- ordered Hf$_{0.5}$Zr$_{0.5}$O$_2$ [Pc, No. 7], Ti dopant on a Hf site adjacent to an Y dopant on a Hf site (Ti$_{\mathrm{Hf}}$–Y$_{\mathrm{Hf}}$), polar orthorhombic phase, Hf and Zr in alternate (001) planes, charge 0, spin 1/2, about C1 symmetry, nucleus: Zr with 7 O at 2.03 to 2.29 Å, 2.27 Å from the atom with the most spin: r²SCAN on HSE06 geometries (remark: hardly checked against measurements for such a metal; a lower, rearranged state exists; the isotropic part lacks core polarization; in a test radical the isotropic part was over 25% off the all-electron value) axial ⁹¹Zr hyperfine coupling b (A∥ = a + 2b) -0.54 MHz
- fluorite calcium fluoride, La dopant on a Ca site (La$_{\mathrm{Ca}}$), μ$_{tot}$(q = +1) = 0 μB, μ$_{tot}$(q = 0) = 1 μB: r²SCAN + one-dimensional multiphonon theory with HSE06 coupling (remark: from an extrapolated curve; such values missed their lab check badly, and real capture can be far faster) direct multiphonon capture cross-section at 300 K (electron capture at charge +1) 6.7e-15 cm²
- wurtzite GaN [P63mc], Al on Ga's site next to Li on Ga's site, charge -1, spin 1/2, about C1 symmetry, nucleus: N with 3 Ga at 1.94 Å, with the most spin: HSE06 isotropic ¹⁴N hyperfine coupling a 30.1 MHz, axial ¹⁴N hyperfine coupling b (A∥ = a + 2b) 36.6 MHz, quadrupole coupling eQVzz/h of ¹⁴N 4.31 MHz, field-gradient asymmetry η 0.00, net spin on the atom (in its Voronoi cell) 0.791 electrons, net s spin on the atom (in its PAW sphere) 0.021 electrons
- the gas-phase ion-pair formation e⁻ + Hf(OMe)4(thf) → Hf(OMe)4⁻ + THF⁺ + e⁻, thf: tetrahydrofuran: ωB97M-V//ωB97X-D3(BJ) (remark: not checked against measurements) thermochemical threshold energy at 0 K 10.59 eV
- (0001) face of β-Si$_3$N$_4$ bearing 6.0 NH$_2$ and 6.0 NH per 100 Å², reaction N-H* + SnMe(NMe2)3 → N-SnMe(NMe2)2* + HNMe2 (first ligand exchange), 1.50 nm² supercell: transition-state theory on rev-vdW-DF2//r²SCAN+rVV10 (remark: r2SCAN+rVV10 missed its lab check on barriers) log10 of the rate constant of crossing the barrier in s⁻¹ (from the adsorbed state, 100 °C) 2.4, log10 of the rate constant of crossing the barrier in s⁻¹ (from the adsorbed state, 200 °C) 4.4, log10 of the rate constant of crossing the barrier in s⁻¹ (from the adsorbed state, 300 °C) 5.7, log10 of the rate constant of crossing the barrier in s⁻¹ (from the adsorbed state, 400 °C) 6.6
- bare tetragonal SrTiO3(001), TiO2-ended, ordered monolayer of the thiol C12H26S (R-SH → RS* + H*, R = dodecyl, H* on a surface anion): r²SCAN+rVV10 on rev-vdW-DF2 geometries (remark: not checked against measurements; a small difference, which magnifies errors; at one density or more, protons moved, so the layer isn't quite the equation's product) reaction energy per added molecule (on going from 3.30 to 4.95 per nm², negative if favourable) -2.2 eV
- aqueous-phase OH⁻ attack cleaving the Ti–N linkage of the TiF$_3$-NH$_2$ cluster representing an oxidized titanium nitride surface, 1 M etchant, +3 explicit H2O, hydrolytic cleavage: PBE0-D3(BJ)/SMD//B3LYP-D4 (remark: this method missed its lab check; includes the metal's uptake of water; the metal may hold too few waters) Gibbs energy of the reactant complex relative to the separated reactants (25 °C) -143.4 kJ/mol, Gibbs energy of the transition state relative to the separated reactants (Ti-N breaks, 25 °C) -109.9 kJ/mol, Gibbs energy of the product complex relative to the separated reactants (25 °C) -137.0 kJ/mol
- ordered AlSb$_{0.125}$As$_{0.875}$ [F-43m, No. 216], B dopant on an Al site (B$_{\mathrm{Al}}$), ordered alloy, 16e Wyckoff site, As3Sb1 coordination, average bond length 2.49 Å, chemical potentials of the pure elements: rev-vdW-DF2 with HSE06 band edges (remark: not checked against measurements) formation energy with Fermi level in mid gap 1.63 eV, most stable charge with Fermi level in mid gap 0.00 e